Compound & Space group & Functional & Lattice constant a [Å] & Density [g/cm³] & Mean distance to the nearest neighbour [Å] & Shortest distance from Nb to its first shell of neighbours [Å] & Longest distance from Nb to its first shell of neighbours [Å] \\
\hline
cubic LiNbFeSn & F-43m, No. 216 & DFT-HSE06 & 6.074 & 8.134 & 2.630 & 2.630 & 2.630 \\